PICl6 (P-421m): calculated and measured properties

Lattice constant c
- calculated, HSE06+D3: 5.658 Å
- measured: 5.68 Å (tetragonal, single crystal, X-ray diffraction)

Lattice constant a
- calculated, HSE06+D3: 9.659 Å
- measured: 9.26 Å (tetragonal, single crystal, X-ray diffraction)

Density
- calculated, HSE06+D3: 2.33 g/cm³
- calculated, r²SCAN+D4: 2.49 g/cm³
- calculated, r²SCAN+rVV10: 2.56 g/cm³
- measured: 2.53 g/cm³ (tetragonal, single crystal, X-ray density from lattice constants, X-ray diffraction)